Calculated properties

At the r²SCAN level, cubic Re4W3Ti in Im-3m shows a cell volume per atom of 15 Å^3/atom.

According to vdW-DF3-opt2, tetragonal Nd2Li3Te12Se2 in P-4m2 has a theoretical density of 6.05 g/cm^3 and a Fermi-level density of states of 0.318 per eV per atom.

According to vdW-DF-cx, SbF in R-3m has a magnetization M of 0.0 μ_B/atom.

At the r²SCAN level, hexagonal Ta4Ti3 in P6/mmm shows a theoretical density of 11.62 g/cm^3, a ΔE vs. competing phases of 159 meV per atom, a cohesive energy of 6.40 eV atom⁻¹ and a Fermi-level density of states of 1.08 per eV per atom.

Experiment gives Mo6CaS8 (R-3) a superconducting temperature of 8 K (Chevrel phase). According to anisotropic Eliashberg theory in r2SCAN, Chevrel phase Mo6CaS8 has an anisotropic Eliashberg Tc (r2SCAN) of 23.6 K.

At the r2SCAN+U level, monoclinic VCr2BaO6 in C2/m (remark: without scattering by spins) shows a κph,a (300 K, r2SCAN+U BTE) of 12.20 W m⁻¹ K⁻¹, a b-axis lattice thermal conductivity κl at T = 300 K from Boltzmann transport theory at the r²SCAN+U level of 12.65 W m⁻¹ K⁻¹, a c-axis lattice thermal conductivity at 300 K from the Boltzmann transport equation with r2SCAN+U of 5.70 W m⁻¹ K⁻¹, a lattice thermal conductivity along the most conductive direction at 300 K (BTE, r2SCAN+U) of 12.65 W m⁻¹ K⁻¹ and an orientation-averaged κph at 300 K with all elements monoisotopic (Boltzmann transport, r2SCAN with a Hubbard U correction) of 10.16 W m⁻¹ K⁻¹.

According to r²SCAN, orthorhombic PdSrNa4 in Cmcm has an imaginary part of the interband dielectric function averaged over 800–2500 nm of 15.7, a volume-normalized absorption cross-section of a small spherical particle in water, averaged over λ = 700–1350 nm of 5.2 μm² per μm³ and a volume-normalized absorption cross-section of a small spherical particle in water, averaged over λ = 400–700 nm of 84.1 μm² per μm³.

According to r²SCAN, a (40-3) slab of monoclinic V2NiSe6 in C2/m (without spin polarization) has a WF of 5.4 eV.

According to r2SCAN+rVV10, orthorhombic BeNa2Se2 in Ibam has a bulk modulus B of 36 GPa.

According to r2SCAN+rVV10, tetragonal BiZn2Sb3 in P4_1 has a formation enthalpy of 0.0 eV atom⁻¹.

According to GGA-PBEsol, orthorhombic ScBiTeO6 in P2_12_12_1 has a cell volume per atom of 13 Å^3/atom.

According to r²SCAN, tetragonal Ag5Pd4Sm in P4/mmm has a bulk resistivity at room temperature of 8 micro-ohm cm.

According to r²SCAN, the (13-2) surface of ScZr4Os5 in C2/m has a specific surface energy of 2.8 J/m².

According to HSE06, hexagonal GeSe in P6_3mc (wavelength: 248) has an index of refraction at λ = 248 nm (HSE06) of 2.28 and a birefringence at 248 nm from the HSE06 band structure of 0.365.

At the r²SCAN level, rhombohedral BaGe2B6 in R3m shows a shear elastic modulus of 72 GPa and a modulus of elasticity of 172 GPa.

At the an optimally tuned hybrid with spin-orbit coupling level, Hg3V2O6 in P21/c shows a calculated bandgap of 2.3 eV.

At the HSE06 level, rhombohedral Pt3MgO6 in R3 shows a formation enthalpy of -0.7 eV atom⁻¹.

At the r²SCAN level, trigonal WTi2C3 in P-3m1 shows a magnetization M of 0.0 μ_B/atom.

According to Boltzmann equation in the hybrid HSE06, monoclinic In2Cu2Se3S in C2 has an off-diagonal fraction κOD/κL at 300 K from phonon Boltzmann transport at the HSE06 level of 1.84 %, an anisotropy factor κ_lat(max)/κ_lat(min) at T = 300 K from the BTE with the HSE06 hybrid functional of 1.15, a lattice contribution to the thermal conductivity at 300 K, minimized over direction (Boltzmann equation, HSE06 hybrid functional) of 5.29 W m⁻¹ K⁻¹, a mode-averaged phonon linewidth normalized by frequency at 300 K with the HSE06 hybrid functional of 3.1 % and an average κL at 300 K (HSE06, BTE) of 5.60 W m⁻¹ K⁻¹.

According to r2SCANh, tetragonal Ti7ZrBa8O24 in I4mm has an ε_inf of 5.02, a frequency of the lowest Γ-point optical mode of -182 cm⁻¹ and a wavenumber of the highest vibrational mode at the Brillouin zone center with TO–LO splitting of 817 cm⁻¹.

According to Boltzmann equation in the hybrid HSE06, alpha-LaB3O6 (temperature: 300) has an average κL at 300 K (HSE06, BTE) of 4.87 W m⁻¹ K⁻¹, a lattice contribution to the thermal conductivity at 300 K, minimized over direction (Boltzmann equation, HSE06 hybrid functional) of 2.71 W m⁻¹ K⁻¹, an anisotropy factor κ_lat(max)/κ_lat(min) at T = 300 K from the BTE with the HSE06 hybrid functional of 3.37, a HSE06-BTE average phonon linewidth normalized by frequency at 300 K of 1.84 % and an off-diagonal fraction κOD/κL at 300 K from phonon Boltzmann transport at the HSE06 level of 9.03 %.

According to r²SCAN, monoclinic GaPt2SbS2 in P2_1 (gap: G0W0, wavelength: 248, thickness: 500) has a calculated EP at the smallest direct gap of 0.14 eV.

According to r2SCAN+rVV10, a (100) slab of orthorhombic NiPSe in Pbcn (without spin polarization) has an ionization potential of 5.4 eV.

According to r²SCAN, tetragonal AlGa4Ir3 in P-4n2 has a magnetization M of 0.0 μ_B/atom.